DFT results

With r2SCAN+rVV10, we obtain for rock-salt ScSb (space group Fm-3m) a stiffness coefficient c$_{11}$ of 168 GPa, a stiffness coefficient c$_{12}$ of 25.0 GPa and a stiffness coefficient c$_{44}$ of 29.1 GPa.

With DFT-r2SCAN, we obtain for ordered PbZr$_{0.75}$Ti$_{0.25}$O$_{3}$ (space group Pm) a stiffness coefficient c$_{44}$ of 54.4 GPa, a stiffness coefficient c$_{55}$ of 69.0 GPa, a stiffness coefficient c$_{66}$ of 59.6 GPa, a stiffness coefficient c$_{15}$ of 15.3 GPa, a stiffness coefficient c$_{25}$ of 10.3 GPa and a stiffness coefficient c$_{35}$ of 16.2 GPa.